First-principles data

1. In2SbP in I-42d: r²SCAN+rVV10 bulk modulus 57 GPa
2. T2-MgAl2C2 in P-3m1: G0W0 with the Wannier-Mott model (from r²SCAN) (remark: estimated for the indirect exciton, with the direct one at 4.02 eV, and with the binding by the Wannier-Mott model) theoretical optical gap by G0W0 and the Bethe-Salpeter equation 2.68 eV
3. HfMn6Sn6 in P6/mmm, (10-11) surface: r2SCAN surface energy 0.9 J/m2
4. Ti16Ge5N12 in #187: r2SCAN density 5.77 g/cm³, energy above competing phases 24 meV/atom, cohesive energy 6.15 eV/atom, states at Fermi level 0.44 per eV per atom
5. KTe4 in #14: r²SCAN+rVV10 energy of formation -0.4 eV/atom
6. SiC in #46: HSE06 energy of formation -0.2 eV/atom; vs lab value: SiC (β, cubic, F-43m): formation enthalpy = -65.3 kJ/mol (298 K)
7. Ti2Al5Ge in Cmmm, (001) surface: r2SCAN surface energy 1.5 J/m2
8. HfZr3Fe4Ge2Si2 in Pmm2, (012) surface: r2SCAN surface energy 2.2 J/m2
9. Cu2Mo4O13 in #2: r2SCAN shear modulus 20 GPa, Young's modulus 52 GPa
10. Cr4O5F2 in C2221: r²SCAN+U+rVV10 shear modulus 54 GPa, Young's modulus 137 GPa
11. Sr2NiO4 in I4/mmm: r²SCAN+U density 5.48 g/cm³, energy above competing phases 34 meV/atom, states at Fermi level 0.65 per eV per atom
12. Ho3Ni6Ga2 in #229: r2SCAN shear modulus 60 GPa, Young's modulus 152 GPa